La:ZrO2 in the antipolar Pbca phase, 6.25 cation% La, with compensating V_O on 1.56% of O sites (clamped to the polar phase's (111) plane at +3% biaxial strain, in its own lowest orientation, one quasi-random Zr30La2O63 cell) was studied in DFT (LDA) (remark: not checked against measurements), where its minimum pseudocubic lattice parameter equals 5.111 angstrom, its bpc (apc ≤ bpc ≤ cpc) equals 5.112 angstrom and its longest edge of the pseudocubic cell equals 5.281 angstrom.